Calculated properties

KAuS (Pnma); GW (G0W0 from HSE06); calculated E_g: 3.65 eV
tetragonal TiCuRhGa (I-4m2, No. 119), in the TiIrRhGa lattice; DFT-LDA; calculated E_g: 0.00 eV
orthorhombic Ga4PAs2Sb (Pmm2, No. 25), in the Al4PAs2Sb lattice; HSE06 hybrid DFT; calculated E_g: 0.97 eV
MoW2H3 (Cmcm); HSE06 hybrid DFT; calculated E_g: 0.00 eV